scalar-relativistic LDA run on an isolated pair of neutral H and Zn atoms, lowest electronic state found, relative to the separate atoms (remark: not checked against measurements) finished: two-body interaction energy at 0.25 Å separation = 407.5 eV, two-body interaction energy at 0.3 Å separation = 262.3 eV, two-body interaction energy at 0.35 Å separation = 175.4 eV, two-body interaction energy at 0.4 Å separation = 121.4 eV, two-body interaction energy at 0.45 Å separation = 86.70 eV, two-body interaction energy at 0.5 Å separation = 63.54 eV
optB88-vdW//r2SCAN+rVV10 run on bare Ru(0001), triethylaluminium adsorbed, 1.01 nm² cell (remark: not checked against measurements) finished: adsorption energy of the intact molecule, negative when bound = -2.32 eV
r2SCAN meta-GGA run on low-density non-crystalline InGaZnO4 (mass density 4.75 g/cm³), In atom (neighbours O at 2.05, 2.10 and 2.18 Å; H at 1.70 Å; nearest metal Zn at 2.99 Å; 1.7 Å from the defect) at an O vacancy holding two H (charge 0; as two H on metals; the missing O was bonded to 2 In and 1 Ga; nearest metals Ga at 1.9 Å, In at 2.3 Å, In at 2.3 Å, In at 3.5 Å and Zn at 4.0 Å) (remark: such values missed their lab check, which had only other elements; a learned potential made the glass) finished: ¹¹⁵In NQCC (C_Q) = -481 MHz, quadrupole asymmetry parameter η = 0.09
RPBE//rev-vdW-DF2 run on the reaction C2H4* → CH2CH* + H* on Si-terminated tetragonal WSi2(112) finished: Ea from the adsorbed reactant = 1.32 eV, energy of the activated complex relative to the reactant in the gas phase = 0.54 eV
r2SCAN+rVV10 run on polar orthorhombic (Pca21) ZrO2 with Al on 6.25% of the cation sites and Ta on 6.25% of the cation sites, stress-free, one quasi-random Zr28Al2Ta2O64 cell, uniform polarization reversal with oxygen crossing the cation planes, through Pbcm finished: average anion displacement relative to the cations = 0.772 Å, effective charge per anion over the polarisation reversal path = -2.02 e
r2SCAN ΔSCF on r2SCAN+rVV10 geometries run on Si(100)-(2×1):H,OH with one of each on every dimer and all OH along the same edge of the row, O atom (bonded to 2 Si of the surface) of reacted N2O (split into N2 (with no bond to the surface) and O (on Si)), adsorbed at an areal density of 0.85/nm² (remark: not checked against measurements; other products may be lower) finished: O 1s binding energy shift relative to O bonded to N in gas-phase N2O = -6.05 eV, initial-state contribution to the O 1s core-level shift relative to O bonded to N in gas-phase N2O = -2.70 eV, final-state contribution to the O 1s core-level shift relative to O bonded to N in gas-phase N2O = -3.35 eV
r2SCAN + Boltzmann transport with a constant mean free path run on Zr-Al compound Zr3Al (Pm-3m), r2SCAN-optimized geometry (remark: not checked against measurements) finished: [ρ(B) − ρ(0)]/ρ(0) (orbital, B ⊥ J, mean of three axes, Bλ = 100 T nm) = 1.5 %, [ρ(B) − ρ(0)]/ρ(0) (orbital, B ⊥ J, mean of three axes, Bλ = 1000 T nm) = 33 %, longitudinal orbital magnetoresistance Δρ/ρ at Bℓ = 100 T nm, averaged over three axes = 0.85 %, longitudinal orbital magnetoresistance Δρ/ρ at Bℓ = 1000 T nm, averaged over three axes = 10 %
HISS run on substitutional fluorine impurity (F_O) in amorphous Ga2O3, O site, d(Ga–O) = 1.86, 1.86, 1.91 Å in the defect-free cell, EF = E_CBM, chemical potentials from ½F2 and ½O2 (remark: a learned potential made the glass; not checked against measurements; one site in one model) finished: charged-state formation energy (q = +1) = 1.34 eV